{"formula": "asymmetric 41.0° grain boundary (1 -11 7)/(3 -3 1) (Σ57) in CsCl-type NiAl", "xc": "r²SCAN", "interface excess volume per area [Å]": 0.36, "minimum Al–Al separation [Å]": 2.57, "shortest Al–Ni interatomic distance [Å]": 2.29, "minimum Ni–Ni separation [Å]": 2.34}
{"formula": "asymmetric tilt boundary between (0 1 -1) and (-4 5 -1) planes of two fcc Cu grains rotated by 49.1° about [111]", "xc": "r²SCAN", "interface excess volume per area [Å]": 0.22, "minimum Cu–Cu separation [Å]": 2.29}
{"formula": "asymmetric 52.2° grain boundary (5 -11 3)/(-5 -9 7) (Σ31) in CsCl-type IrAl", "xc": "r²SCAN", "remark": "may depend on the cell's size", "interface excess volume per area [Å]": 0.47, "minimum Al–Al separation [Å]": 2.60, "shortest Al–Ir interatomic distance [Å]": 2.38, "minimum Ir–Ir separation [Å]": 2.65}
{"formula": "(2 1 0) antiphase boundary with Sc excess and displacement vector 1/2[1 -1 1] in CsCl-structured ScAl", "xc": "r²SCAN", "remark": "without spin, though a magnetic state lies lower", "excess volume per area (against the perfect crystal with as many atoms) [Å]": 0.37, "minimum Al–Al separation [Å]": 2.72, "shortest Al–Sc interatomic distance [Å]": 2.87, "minimum Sc–Sc separation [Å]": 3.16}
{"formula": "asymmetric 40.5° grain boundary (5 -14 3)/(-5 -13 6) (Σ23) in bcc Nb", "xc": "r²SCAN", "remark": "may depend on the cell's size", "interface excess volume per area [Å]": 0.17, "minimum Nb–Nb separation [Å]": 2.53}
{"formula": "asymmetric 48.9° grain boundary (1 -4 0)/(-10 -2 7) (Σ51) in bcc Ta", "xc": "r²SCAN", "remark": "a lower structure may exist; may depend on the cell's size", "interface excess volume per area [Å]": 0.25, "minimum Ta–Ta separation [Å]": 2.61}
{"formula": "Si-rich antiphase boundary on (0 0 1) with displacement vector 1/3[0 0 1] in C11b MoSi2", "xc": "r²SCAN", "excess volume per area (against the perfect crystal with as many atoms) [Å]": -0.23, "minimum Si–Si separation [Å]": 2.42, "shortest Si–Mo interatomic distance [Å]": 2.55, "minimum Mo–Mo separation [Å]": 3.20}
{"formula": "the asymmetric 43.1° grain boundary (3 -15 5)/(13 -9 3) (Σ37) in fluorite CoSi2", "xc": "r²SCAN", "interface excess volume per area [Å]": 0.08, "minimum Si–Si separation [Å]": 2.37, "shortest Si–Co interatomic distance [Å]": 2.17, "minimum Co–Co separation [Å]": 2.52}
{"formula": "asymmetric 52.2° grain boundary (5 -11 3)/(-5 -9 7) (Σ31) in CsCl-type RuAl", "xc": "r²SCAN", "remark": "a lower structure may exist; without spin, though a magnetic state lies lower", "interface excess volume per area [Å]": 0.31, "minimum Al–Al separation [Å]": 2.52, "shortest Al–Ru interatomic distance [Å]": 2.29, "minimum Ru–Ru separation [Å]": 2.43}
{"formula": "asymmetric 61.9° grain boundary (1 -5 5)/(-7 -1 1) (Σ17) in fcc Ag", "xc": "r²SCAN", "interface excess volume per area [Å]": 0.24, "minimum Ag–Ag separation [Å]": 2.74}
{"formula": "asymmetric tilt boundary between (0 1 -1) and (-5 8 -3) planes of two fcc Rh grains rotated by 38.2° about [111]", "xc": "r²SCAN", "interface excess volume per area [Å]": 0.31, "minimum Rh–Rh separation [Å]": 2.48}
{"formula": "asymmetric (-3 0 1)/(-5 -1 8) grain boundary with a misorientation of 50° in C11b WSi2", "xc": "r²SCAN", "remark": "a lower structure may exist", "interface excess volume per area [Å]": 0.56, "minimum Si–Si separation [Å]": 2.26, "shortest Si–W interatomic distance [Å]": 2.46, "minimum W–W separation [Å]": 2.80}
{"formula": "the asymmetric 38.8° grain boundary (-8 -11 10)/(16 -5 -2) (Σ95) in fcc Ir", "xc": "r²SCAN", "interface excess volume per area [Å]": 0.41, "minimum Ir–Ir separation [Å]": 2.42}